Computed values

- rhombohedral Gd-Y-Ir-Ga compound GdYIr<sub>3</sub>Ga (space group R3m): HSE06 density of states within about 0.4 eV of the Fermi level 0.415 states/eV per atom, spin polarisation near the Fermi level 4.39 %, largest spin moment on one atom 7.101 μB, energy of mixing from Y2Ir3Ga and Gd2Ir3Ga in the R-3m structure 1.496 meV/atom
- tetragonal Rh-Ni-Al-In compound Rh<sub>4</sub>Ni<sub>2</sub>AlIn<sub>5</sub> (space group I4/mmm): WC density of states within about 0.4 eV of the Fermi level 0.450 states/eV per atom